| Formula | Space group | System | Functional | Remark | Calculated band gap [eV] | experiment |
|---|---|---|---|---|---|---|
| tetragonal K3Cd2Cl7 | I4/mmm, tetragonal | biaxially strained by -0.75% in the (100) plane | PBE | - | 2.49 | - |
| rhombohedral CuSn | R-3m, rhombohedral | - | revPBE | - | 0.00 | - |
| tetragonal CoAgAl2 | P4/mmm, tetragonal | - | r²SCAN+rVV10 | - | 0.00 | - |
| Mg4SnZnO6 | P2/m | at 4 GPa | HSE06@PBE | - | 1.39 | - |
| trigonal MgZnO2 | P3m1, trigonal | - | PBE+D3(BJ) | - | 1.75 | Mg0.5Zn0.5O (alloy): band gap 4.5 eV (film, metastable solid solution) |
| tetragonal Bi2O2S (bismuth oxysulfide) | I4/mmm, tetragonal | lattice fixed to that of Bi2O2Se | r2SCAN | - | 1.15 | - |
| Pb2ZrTiO6 | Pmm2 | started as Pmm2 | PW91 | - | 2.33 | - |
| rhombohedral Nb2W2Mo3 | R3m, rhombohedral | pressure: 10 GPa | PBEsol | - | 0.00 | - |
| rhombohedral Al2CS | R3m, rhombohedral | ε_[1-100] = -0.5%, uniaxial | PBE+D4 | - | 0.88 | - |
| trigonal Sc2AlN3 | P-3m1, trigonal | pressure: 3 GPa | HSE03 | - | 1.23 | - |
| TaNb3Co8 | P-4m2 | - | PBE | - | 0.00 | - |
| orthorhombic HfZr2Ta3N6 | Pmm2, orthorhombic | - | r2SCAN | - | 0.00 | - |
| famatinite Cu3SbS4 | I-42m | +1.5% biaxial strain in the (100) plane | LDA | - | 0.00 | unstrained Cu3SbS4 (famatinite, I-42m): band gap 0.74 eV (298 K) |
| hexagonal ZnTe (zinc telluride) | P6_422, hexagonal | - | GW (G0W0 from PBE) | - | 0.66 | ZnTe (zincblende, F-43m): band gap 2.3 eV |
| antifluorite sodium telluride | - | uniaxial strain ∥ [111]: +2.4%, transverse dimensions constant | HSE06@PBE | - | 2.62 | - |
| cubic Ca3Au8 | Im-3m, cubic | pressure: 1.5 GPa | SCAN | - | 0.00 | - |
| monoclinic Sb4STe5 | Pm, monoclinic | - | HSE06@PBE | doubtful: the k-points may have missed a band edge, or a crossing of bands | 0.34 | - |
| orthorhombic Li5Cl4Br | Immm, orthorhombic | biaxially strained by +2.4% in the (010) plane | PBEsol | - | 5.39 | - |
| rutile hafnium oxide | - | - | RPBE | - | 3.90 | HfO2 (phase not stated): band gap 5.8 eV (approximate value) |
| cubic TiSiO4 (titanium orthosilicate) | F-43m, cubic | - | MS2 | - | 4.56 | - |
| rhombohedral Y2CdP2Br2 | R3m, rhombohedral | biaxially strained by -1.5% in the (0001) plane | HSE06 | - | 1.13 | - |
| Hf2Zr3O10 | C2/m | - | PBE | - | 3.58 | - |
| cubic SnTe (tin telluride) | Fm-3m, cubic | lattice fixed to that of GeTe | HSEsol | - | 0.00 | unstrained SnTe (rock salt): band gap 0.18 eV (300 K, direct) |
| orthorhombic SiGeO4 | Pnc2, orthorhombic | - | LDA | - | 3.35 | - |